formula & symmetry & system & experiment & functional & result \\
\hline
Co2ZrSi6 & P-3m1 & - & - & DFT-PBE & lattice constant a 3.689 Å; lattice constant c 11.25 Å; density 4.731 g/cm³; mean distance to the nearest neighbour 2.343 Å; shortest distance from Zr to its first shell of neighbours 2.754 Å; longest distance from Zr to its first shell of neighbours 3.037 Å \\
Tb4CoSb9 & C2/m & - & - & DFT-PBE & lattice constant a 23.72 Å; lattice constant b 4.106 Å; lattice constant c 15.30 Å; β of the conventional cell 97.70 ° \\
ZrGeSi2O8 & C2/m & pressure: 2 GPa & - & DFT-r2SCAN & lattice constant a 8.745 Å; lattice constant b 5.797 Å; lattice constant c 4.413 Å; density 5.168 g/cm³; mean distance to the nearest neighbour 1.819 Å; shortest distance from O to its first shell of neighbours 1.754 Å \\
Ag3In3Sn2 & Pmm2 & pressure: 1 GPa & - & DFT-r2SCAN & lattice constant a 4.492 Å; lattice constant b 6.268 Å; lattice constant c 6.507 Å; density 8.207 g/cm³; mean distance to the nearest neighbour 2.898 Å; shortest distance from Ag to its first shell of neighbours 2.807 Å \\
Hf2ZrTaSe8 & P2/m & +0.5% [010] uniaxial strain & - & r2SCAN+D3(BJ) & lattice constant a 6.384 Å; lattice constant b 3.697 Å; lattice constant c 12.39 Å; density 7.162 g/cm³; mean distance to the nearest neighbour 2.638 Å; shortest distance from Ta to its first shell of neighbours 2.609 Å \\
Sn2SiC & R3m & pressure: 4 GPa & - & r2SCAN+rVV10 & lattice constant a 3.564 Å; lattice constant c 20.59 Å; density 6.102 g/cm³; mean distance to the nearest neighbour 2.121 Å; shortest distance from Si to its first shell of neighbours 1.804 Å; longest distance from Si to its first shell of neighbours 1.804 Å \\
indium metal (In) & Im-3m & - & In (face-centred tetragonal, I4/mmm): density 7.3 g/cm³ (293 K) & DFT-PBE & lattice constant a 3.794 Å; density 6.981 g/cm³; mean distance to the nearest neighbour 3.286 Å; shortest distance from In to its first shell of neighbours 3.286 Å; longest distance from In to its first shell of neighbours 3.286 Å \\
Hf4CN3 & R-3m & +3% uniaxial strain along [0001] & - & DFT-PBEsol & lattice constant a 3.175 Å; lattice constant c 32.22 Å; density 13.60 g/cm³; mean distance to the nearest neighbour 2.259 Å; shortest distance from N to its first shell of neighbours 2.258 Å; longest distance from N to its first shell of neighbours 2.312 Å \\